crystal & symmetry & case & theory & remark & work function [eV] \\
\hline
HfZrN2(11-20) slab & P6_3/mmc, No. 194 & t_film = 6.3 Å & HSE06 & - & 3.29 \\
B3N2As & I-4m2 & (100) surface, 7.1 Å film & HLE16 & doubtful & 5.15 \\
NbNiSn(110) slab & F-43m, No. 216 & t_film = 12.6 Å & mBEEF & - & 4.62 \\
Sr3In4Ge2(010) slab & C2/m, No. 12 & t_film = 4.6 Å & r2SCAN & - & 3.10 \\
YbCuSb2 & - & (100)-oriented slab, thickness of about 13 Å, with substitution of the outermost Yb by Lu & HSE06 & - & 4.32 \\
RuNi4(001) slab & Immm, No. 71 & t_film = 18.6 Å & r2SCAN & - & 4.20 \\
GaAl2PAs2(001) slab & Immm, No. 71 & t_film = 11.3 Å & PBEsol & - & 4.63 \\
MnFe2PdNi2(110) slab & P4/mmm, No. 123 & t_film = 3.7 Å & HSE06 & - & 4.28 \\
ZrCoSi(010) slab & P2_1/m, No. 11 & t_film = 5.7 Å & r2SCAN & - & 4.22 \\
Zr2InN & - & (11-20)-oriented slab, roughly 10 angstroms thick, using the ordered phase's crystallographic axes, outermost indium atoms replaced by aluminum & PBEsol & - & 3.29 \\
Ti4InC2P(11-20) slab & P-6m2, No. 187 & t_film = 7.8 Å & r2SCAN+SOC & - & 3.75 \\
IrAl3 & P63/mmc & (0001) surface, 3.9 Å film & r2SCAN+rVV10 & - & 3.52 \\